Compound & System & Method & Minimum N-Cu distance between adsorbate N and surface Cu [angstrom] \\
\hline
pyridine(ads) on the bare (100) facet of Cu & associative (non-dissociative) adsorption at 0.99 nm⁻² & rev-vdW-DF2 & 2.04 \\